Calculated properties

compound, case, theory, remark, "binding energy Eb referenced to an isolated H atom, positive for a bound state, with the defect charge unchanged at +1 [eV]", energy cost of removing the bound H as a free atom with the Fermi energy at the valence band edge Ev of Si0.75Ge0.25 [eV], "BE w.r.t. free H atom (positive = bound, midgap EF in Si0.75Ge0.25) [eV]"
"regular Si-Si bond + H, near the SiO2/Si0.75Ge0.25(001) interface (Si0.75Ge0.25 strained to Si)", 1.6 Å into the Si0.75Ge0.25 from interface 1, r2SCAN, one site in one model; not checked against measurements, 2.78, 1.46, 1.18